{"compound": "Sc4Sn3", "space_group": "I-43d", "method": "r2SCAN+rVV10", "magnetization M [μB per atom]": 0.00}
{"compound": "KAu2Sn", "space_group": "Pnma", "method": "r²SCAN", "magnetization M [μB per atom]": 0.00}
{"compound": "FeIn8V7O32", "space_group": "Fmm2", "method": "r²SCAN", "remark": "the magnetic order is undecided", "magnetization M [μB per atom]": 0.06}
{"compound": "NiMn3O8", "space_group": "R-3m", "method": "r2SCAN+U+rVV10", "remark": "the magnetic order is undecided", "magnetization M [μB per atom]": 0.75}
{"compound": "AgCu8B8C31N32", "space_group": "Cm", "method": "r²SCAN", "remark": "the magnetic order is undecided", "magnetization M [μB per atom]": 0.01}
{"compound": "Y2Cu2O5", "space_group": "Pna21", "method": "r2SCAN+U", "remark": "the magnetic order is undecided", "magnetization M [μB per atom]": 0.00}
{"compound": "Ca3Ga3Al2", "space_group": "Cmcm", "method": "r²SCAN", "magnetization M [μB per atom]": 0.00}
{"compound": "Mg32Si15Sb", "space_group": "Im-3m", "method": "r2SCANh", "magnetization M [μB per atom]": 0.00}
{"compound": "Eu2CuH6", "space_group": "Fm-3m", "method": "r²SCAN", "magnetization M [μB per atom]": 0.00}
{"compound": "NbTe5", "space_group": "Cmcm", "method": "vdW-DF-cx", "magnetization M [μB per atom]": 0.00}
{"compound": "SmAg3Se3", "space_group": "R-3", "method": "r2SCAN+rVV10", "remark": "4f moments left out", "magnetization M [μB per atom]": 0.00}
{"compound": "Ag8Hf3Zr(PO4)8", "space_group": "P-1", "method": "r2SCANh", "magnetization M [μB per atom]": 0.00}
{"compound": "Cu2MgGeSe4", "space_group": "I-42m", "method": "r²SCAN", "magnetization M [μB per atom]": 0.00}
{"compound": "Ba2NdSbO6", "space_group": "R-3", "method": "r²SCAN", "remark": "4f moments left out", "magnetization M [μB per atom]": 0.00}
{"compound": "BaCr2O4", "space_group": "Pmmn", "method": "r²SCAN", "magnetization M [μB per atom]": 0.00}
{"compound": "ZrMn6GaGe5", "space_group": "P-6m2", "method": "r²SCAN", "magnetization M [μB per atom]": 0.00}
{"compound": "KCaBiCl6", "space_group": "P-31c", "method": "HSEsol", "magnetization M [μB per atom]": 0.00}
{"compound": "NaCaYF6", "space_group": "P3", "method": "r²SCAN", "magnetization M [μB per atom]": 0.00}
{"compound": "fluorite-type platinum dialuminide", "space_group": "Fm-3m", "method": "r²SCAN", "magnetization M [μB per atom]": 0.00}
{"compound": "Lu6ScIn5O18", "space_group": "Cm", "method": "r2SCANh", "magnetization M [μB per atom]": 0.00}
{"compound": "Bi15Sc16TcO48", "space_group": "P1", "method": "r²SCAN", "magnetization M [μB per atom]": 0.05}
{"compound": "Cu3SiO4", "space_group": "Cccm", "method": "r2SCAN+U+rVV10", "magnetization M [μB per atom]": 0.00}
{"compound": "CuHgGaTe3", "space_group": "Cm", "method": "r2SCAN+rVV10", "magnetization M [μB per atom]": 0.00}
{"compound": "alpha-sodium vanadium trioxide", "method": "HSE", "magnetization M [μB per atom]": 0.00}
{"compound": "GdRu2Si", "space_group": "Cmcm", "method": "r²SCAN", "remark": "the magnetic order is undecided", "magnetization M [μB per atom]": 1.68}
{"compound": "Li4F3", "space_group": "R-3m", "method": "r2SCAN+D4", "magnetization M [μB per atom]": 0.00}
{"compound": "SrBiVO5", "space_group": "P-1", "method": "r2SCAN+rVV10", "magnetization M [μB per atom]": 0.00}
{"compound": "CuGa5O8", "space_group": "F-43m", "method": "HSE", "magnetization M [μB per atom]": 0.00}
{"compound": "CdGaON", "space_group": "Pca21", "method": "r²SCAN", "magnetization M [μB per atom]": 0.00}
{"compound": "Ag2HgSe2", "space_group": "P21/c", "method": "optB86b-vdW", "magnetization M [μB per atom]": 0.00}
{"compound": "Pd15Sb", "space_group": "P4/mmm", "method": "r²SCAN", "remark": "the magnetic order is undecided", "magnetization M [μB per atom]": 0.17}
{"compound": "Cu6ZnAl3", "space_group": "P3m1", "method": "r²SCAN", "magnetization M [μB per atom]": 0.00}